At the r²SCAN+rVV10 level, the reaction Si3H8 → SiH2(SiH3)* + SiH3* on bare Ge(100), with buckled dimers (p(2×2)) (1.28 nm² cell) shows a Si-Ge distance at the transition state (a bond that the reaction forms, shorter of two) of 2.65 Å, a Si-Ge distance at the transition state (a bond that the reaction forms, longer of two) of 2.77 Å, a transition-state distance of the cleaved Si-Si bond of 2.50 Å and a lower bound on the saddle-point imaginary frequency of 198 cm^-1.